First-principles data

Formula	Symmetry	System	Theory	Remark	Result	measured
Ta₅Mn₄Ni	P4/mmm	+1% (001) biaxial strain	HSE06	-	cell volume per atom 14.3 Å3/atom	-
titanium(IV) oxide(B)	-	-	HSE06	-	theoretical E_gap 4.43 eV	band gap 3.15 eV (bronze, TiO2(B))
YHf₂Al₄	I4/mmm	-	vdW-DF-C09	-	near-Fermi-level density of states (DOS, window half-width ≈ 0.2 eV) 0.799 states/eV per atom	-
yttrium vanadate	I4₁/amd	+2% (100) biaxial strain	SCAN+rVV10	-	theoretical Eg^dir 3.329 eV	unstrained YVO4 (I41/amd): band gap 3.8 eV
WTe₃Se₈	R3̄m	-	HSE06	-	theoretical E_gap 0.00 eV	-
CaLaAuSSe₂	Cmcm	-	r2SCAN	-	conduction-band effective mass 0.26 m₀	-
Ti₂RuNiBi₂	I4̄2d	+1.6% (001) biaxial strain	r2SCAN+SOC	-	mh* (harmonic average over directions) 0.691 m₀; strain energy Es 6.473 meV/atom; half-trace of the in-plane stress tensor (compression negative) 3.302 GPa	-
C₂H₆N₁₀S₂	P1̄	-	HSE06+D3(BJ)	without LO-TO splitting	highest-frequency Γ mode without LO–TO splitting 3007 cm⁻¹	-
calcium nitride chloride	R3̄m	shear strain of +4.5% between the [11̄00] and [112̄0] directions	LDA	doubtful	mh* (harmonic average over directions) 1.886 m₀	-
cyclohexasulfur (elemental sulfur)	-	-1.5% (112̄0) biaxial strain	HSE06+D3	-	theoretical Eg^dir 3.450 eV; optical transition energy (median) 8.514 eV	-
KHI₂	R3̄m	-	PET-OMat-S+D3(BJ) (machine-learned potential)	-	elastic stiffness coefficient c11 8.48 GPa; elastic stiffness coefficient c12 8.36 GPa; elastic stiffness coefficient c13 9.15 GPa; elastic stiffness coefficient c33 21.41 GPa; elastic stiffness coefficient c44 -0.51 GPa	-
BaTa₄O₆	P4/mmm	-	SevenNet-0 (machine-learned potential)	-	bulk elastic modulus 147 GPa	-
UPdGe	P6̄2m	-	SevenNet-0 (machine-learned potential)	-	ΔEf -0.42 eV/atom	-
MnFe₅Pd₂	Pmmm	-1% (001) biaxial strain	r2SCAN	-	total magnetic moment per atom 2.40 μ_B/atom	-
Mn₈N	Fm3̄m	-	PBEsol	doubtful; without LO-TO splitting	highest-frequency Γ mode without LO–TO splitting 649 cm⁻¹	-
CaTiPb₂O₆	F4̄3m	-	PBEsol	-	cell volume per atom 13.2 Å3/atom	-
SbGaO₃	Pnma	-	PBEsol	-	conduction-band effective mass 1.18 m₀	-
Ta₄Mn	I4/m	-	r2SCAN	-	crystal density 15.57 g/cm3; mean NN distance 2.685 angstrom; cell length a 7.281 angstrom; length of lattice vector c 3.133 angstrom; avg. NN distance at the Mn site (8 neighbors) 2.685 angstrom	-
HfTi₃WC₅	R3m	-	r2SCAN	-	crystal density 8.824 g/cm3; mean NN distance 2.187 angstrom; cell length a 3.110 angstrom; length of lattice vector c 38.14 angstrom; avg. NN distance at the W site (6 neighbors) 2.182 angstrom	-
ordered Ge₀.₅Si₀.₅O₂	Fdd2	-	r2SCAN	-	cell volume per atom 15.0 Å3/atom	-
CuAs₂O₆	P1̄	-	SevenNet-l3i5 (machine-learned potential)	-	cell volume per atom 15.4 Å3/atom	-
cerium monosulfide	Fm3̄m	-	HSE06	-	bulk elastic modulus 99 GPa	bulk modulus 82 GPa (static compression)
Kr	Fm-3m	-	LDA	-	theoretical E_gap 6.84 eV	Kr (solid, Fm-3m): band gap 11.61 eV
VCrB₄	Pmma	-	r2SCAN	-	near-Fermi-level density of states (DOS, window half-width ≈ 0.4 eV) 0.357 states/eV per atom; spin polarisation near the Fermi level 18.09 %; Voigt–Reuss–Hill shear modulus 226.2 GPa; polycrystalline Young's modulus (Hill) 525.4 GPa; largest atomic spin magnetic moment 2.100 Bohr magnetons; Poisson's ratio (Hill) 0.161	-
In₃AlSbP₂As	Ima2	+2% (001) biaxial strain	PBE0	-	theoretical E_gap 1.29 eV	-
TiPbSe	P4/nmm	at the lattice parameters of TiGeSe	r2SCAN	-	near-Fermi-level density of states (DOS, window half-width ≈ 0.2 eV) 0.429 states/eV per atom	-
Mg8Pt4Pd2LiZn	P2/m	-	r2SCAN	-	crystal density 8.250 g/cm3; mean NN distance 2.716 angstrom; cell length a 7.744 angstrom; length of lattice vector b 4.464 angstrom; length of lattice vector c 7.779 angstrom; cell angle beta (conventional cell) 109.4 °	-
HgZnSeTe	P3m1	-	r2SCAN	-	ΔEf -0.39 eV/atom	-
BiTaSe₄	C2/m	-	rev-vdW-DF2	-	cell length a 13.61 angstrom; length of lattice vector b 3.770 angstrom; length of lattice vector c 6.997 angstrom; crystal density 7.447 g/cm3; mean NN distance 2.649 angstrom; cell angle beta (conventional cell) 118.8 °	-
MgPb3S3Se	R3m	+3% biaxial strain in the (0001) plane	r2SCAN	-	photon energy at which the absorption coefficient reaches 10 μm⁻¹ 2.313 eV; reflectance R at λ = 589 nm 38.56 %; refractive index n (λ = 589 nm) 4.253; extinction coefficient k at 589 nm 0.308; refractive index n (λ = 193 nm) 1.106; extinction coefficient k at 193 nm 1.593	-
Ta₅Nb₄	Fmmm	uniaxially strained by -2.25% along [010]	HSE06	-	cell volume per atom 17.9 Å3/atom	-
Fe₃Co₂Al₃	R3m	at 9 GPa	PBEsol	-	ΔV/V -3.985 %	-